formula & space group & method & result \\
\hline
YNiCu2Ga4 & R-3m & DFT-r2SCAN & imaginary part of the interband dielectric function at 3 eV 14; imaginary part of the interband dielectric function at 5 eV 9.7 \\
monoclinic KLiPbSe$_2$ & C2/m & r²SCAN+rVV10 & potassium electric field gradient (V$_{zz}$) -1.19 ×10²¹ V/m²; asymmetry parameter η of the K EFG tensor 0.58; magnitude of e²qQ/h at the K site 1.74 MHz; highest K NQR frequency 0.918 MHz; lithium electric field gradient (V$_{zz}$) -0.046 ×10²¹ V/m²; asymmetry parameter η of the Li EFG tensor 0.59 \\
monoclinic Li$_2$FeTiO$_4$ & Cc & r²SCAN+U & E$_{form}$ -2.47 eV/atom \\
tetragonal Cr$_3$Si$_4$ & I4/mmm & DFT-r2SCAN & elastic shear modulus 168 GPa; elastic modulus (E) 402 GPa; Poisson's ratio σ 0.20; ρ$_{calc}$ 5.49 g/cm3; bulk modulus −V(∂P/∂V) 221 GPa; universal anisotropy index A^U 0.63 \\
tetragonal Sr$_2$TaVO$_6$ & I4/m & DFT-HSE06 & largest absolute integrated magnetization in any V atomic sphere 1.49 Bohr magnetons \\
tetragonal OsO$_4$ (osmium tetroxide) & I$\bar{4}$2m & r²SCAN+rVV10 & Pugh's ductility index (B/G) 1.42; longitudinal wave velocity 2.34 km/s; transverse sound velocity 1.41 km/s; Debye sound velocity v$_D$ 1.56 km/s; Debye temperature θ$_D$ 188 K; minimal lattice thermal conductivity (k$_{min}$) 0.47 W/(m K) \\
MgMnCo & P4mm & DFT-r2SCAN & net magnetic moment μ 0.00 μB/atom \\
orthorhombic Sc$_2$IrAgGa$_4$ & Amm2 & DFT-r2SCAN & reflectance at 450 nm 50 %; reflectance at 550 nm 49 %; reflectance at 633 nm 53 %; reflectance at 650 nm 53 % \\